## hexagonal C1 Si1 in P63mc, hexagonal, S on C's site at the single Shockley stacking fault (3,1) on (0001), 4H polytype, Zhdanov numbers counted towards the Si face, charge 0, relative to its hexagonal site in the bulk
PBEsol on rescaled r2SCAN geometries (VASP) results
remark: not checked against measurements; a lower structure may be missing
E_site at d = 0.9 Å from the fault center (cation-face side, cubic layer): -0.367 eV
relative defect energy ΔE at a cubic (k) site 1.6 Å from the fault mid-plane towards the anion-polar face: -0.533 eV